First-principles data

CuAg (#191) was studied in SOGGA (remark: without LO-TO splitting), where its highest phonon wavenumber at q = 0 (without LO–TO splitting) equals 263 cm^-1.

TaW2CN2 (#8) was studied in r²SCAN+D3(BJ)-ATM, where its ΔHf equals -0.7 eV atom⁻¹.

Within PET-MAD-S 1.6 (machine-learned potential), pyrite PtN2 (+0.8% biaxial strain in the (001) plane) is found to have a mean atomic volume of 9 Å^3/atom.

Within AM05, Zr6Mn2FeRh3 (#65) is found to have a ΔHf of -0.5 eV atom⁻¹.